Compound; Symmetry; Case; Method; Remark; E_form [eV]
HfZrN2O; Cm; neutral N vacancy (site 4 of 6), relative to the pure elements, supercell of 30 atoms; GGA-PBEsol; -; 3.65
Mg2ZnO3; P-3m1; neutral O vacancy (site 3 of 4), 48-atom cell, from the pure elements; MACE-MPA-0 (machine-learned potential); -; 7.21
ordered PbZr0.5Ti0.5O3; Pm; neutral O vacancy (next to 1 Zr), relative to the pure elements, supercell of 30 atoms; GGA-PBEsol; -; 5.02
Hf4CN3; Pm-3m; neutral antisite C on the N sublattice, relative to the pure elements, supercell of 32 atoms; PET-MAD-S 1.6 (machine-learned potential); -; 1.25
ordered Li4PBr0.5Cl0.5; P2/m; neutral antisite Cl on the P sublattice (site 2 of 2), relative to the pure elements, supercell of 24 atoms; WC; doubtful: it includes the strain energy of another functional's geometry; -0.02
ordered In0.5Ga1.5O3; R3; neutral O vacancy (site 2 of 2), relative to the pure elements, supercell of 40 atoms; r²SCAN; -; 4.43
hafnium silicon selenide; Pmmn; neutral Se self-interstitial, in-plane strain: -1% biaxial, plane: (100), cell size: 24 atoms, μ_i = μ_i(pure element); GGA-PBEsol; doubtful; 5.50
WSSe; P3m1; neutral antisite S on the Se sublattice (site 4 of 4), relative to the pure elements, supercell of 36 atoms; DFT-LDA; doubtful: it includes the strain energy of another functional's geometry; -0.65
Ga5AlAs6; P3m1; neutral Al-on-As antisite (site 2 of 6), 36-atom cell, from the pure elements; DFT-LDA; doubtful: it includes the strain energy of another functional's geometry; 2.27
β-silicon nitride; -; neutral H interstitial, in the silicon-rich limit, using a cell of 28 atoms; r²SCAN; doubtful: it includes the strain energy of another functional's geometry; 4.21
ordered Mo0.5W0.5Se2; P-6m2; neutral antisite W on the Mo sublattice, relative to the pure elements, supercell of 24 atoms; rev-vdW-DF2; -; 0.38
Re3Ir; I4/mmm; neutral Ir vacancy, 32-atom cell, Re-rich; r²SCAN; -; 3.21
TiP-type ZrAs; P63/mmc; neutral As vacancy (site 2 of 2), 32-atom cell, As-rich; PET-MAD-S 1.6 (machine-learned potential); -; 3.89
TiRu2NbO8; Cmm2; neutral antisite Nb on the Ru sublattice (site 1 of 2), relative to the pure elements, supercell of 24 atoms; PET-OMat-S (machine-learned potential); -; -4.62
B5NP4; Cm; neutral P vacancy (site 1 of 4), relative to the pure elements, supercell of 30 atoms; PBE+D3(BJ); doubtful: it includes the strain energy of another functional's geometry; 5.00
ordered AlTe0.5Se0.5; R3m; neutral Li interstitial, relative to the pure elements, supercell of 28 atoms; PBE+D3; doubtful: it includes the strain energy of another functional's geometry; -0.19